First-principles data

| compound | space group | case | method | polycrystalline longitudinal elastic wave velocity vl [km/s] | isotropic aggregate VS [km/s] | θD from the mean sound velocity [K] | measured |
|---|---|---|---|---|---|---|---|
| cubic perovskite HgCsF₃ | - | - | PET-MAD-S 1.6 (machine-learned potential) | 3.480 | 1.627 | 203.3 | - |
| SnAuLu | F4̄3m | - | DFT (r2SCAN) | 3.759 | 2.068 | 238.0 | - |
| cubic perovskite MgAgF₃ | Pm3̄m | - | PET-MAD-S 1.6 (machine-learned potential) | 5.295 | 2.873 | 417.9 | - |
| Eu₃SrO₄ | Pm3̄m | - | MACE-MPA-0 (machine-learned potential) | 4.721 | 2.817 | 362.6 | - |
| Mo6GaSb | Pm-3 | - | PET-OMAD-S (machine-learned potential) | 6.214 | 3.478 | 462.3 | - |
| L12 Pd3Pt | Pm-3m | - | MACE-MPA-0 (machine-learned potential) | 4.245 | 2.010 | 270.6 | - |
| InAgRb₂Br₆ | Fm3̄m | on the lattice of Cs2AgInBr6 | PET-OMAD-S (machine-learned potential) | 2.815 | 1.361 | 142.7 | - |
| pyrite titania | - | - | rigid-ion Morse (force field) | 9.241 | 4.881 | 756.0 | TiO2 (rutile, P42/mnm): longitudinal speed of sound = 9.2 km/s (polycrystal), transverse speed of sound = 5.4 km/s (single crystal), Debye temperature = 760 K |
| TaCrC₂ | P4/mmm | - | DFT (PBEsol) | 7.100 | 4.225 | 646.6 | - |
| niobium monoxide | Pm3̄m | - | PET-OMat-S (machine-learned potential) | 7.634 | 4.229 | 597.9 | Debye temperature = 657 K (ordered defect NaCl, calorimetric, extrapolated to 0 K) |
| HgY | Pm3̄m | - | PET-OMAD-S (machine-learned potential) | 3.236 | 1.646 | 188.9 | - |
| AuPt | P6̄m2 | - | DFT (PBEsol) | 3.848 | 1.655 | 221.0 | - |
| hexagonal diamond Si | P63/mmc | - | SCC-DFTB (tight binding) | 8.876 | 5.197 | 628.2 | Si (Fd-3m): longitudinal speed of sound = 8490 m/s, or 8.49 km/s (typical value), Debye temperature = 640 K (bulk value); Si (diamond, Fd-3m): transverse speed of sound = 5845 m/s (298 K) |
| Co₃SrO₄ | Pm3̄m | - | PET-OMat-S (machine-learned potential) | 6.213 | 3.380 | 488.8 | - |
| PdZnAl | F-43m | - | MACE-MPA-0 (machine-learned potential) | 4.060 | 1.348 | 175.7 | - |
| potassium hydride | Fm3̄m | - | PET-OMAD-S (machine-learned potential) | 4.337 | 2.670 | 312.9 | - |